Computed values

r²SCAN+rVV10//rev-vdW-DF2 run on reaction Al(C2H5)3* → Al(C2H5)2* + C2H5* on Al-terminated RuAl(100) precovered with 1.9 dmbd per nm², 1.61 nm² cell, dmbd: 2,3-dimethylbutadiene (remark: the same calculation in rev-vdW-DF2 missed its lab check on clean surfaces' barriers; the layer rearranges into a higher form than its reference, and a lower one may exist; the clean surface's cell may differ in width) finished: coverage-induced shift of the transition-state energy from its clean-surface value, both relative to the gas phase = 1.45 eV
rev-vdW-DF2 run on Mo(acac)3* -> Mo(CH3C(O)CC(CH3)O)(acac)2* + H* on Mo(110), Al precoverage 14.3 per nm², 1.75 nm² cell, acac: acetylacetonate (remark: this method missed its lab check on clean surfaces' barriers; the clean surface was searched harder than the layer; it binds differently on the clean surface) finished: coverage-induced shift of the transition-state energy from its clean-surface value, both relative to the gas phase = 5.24 eV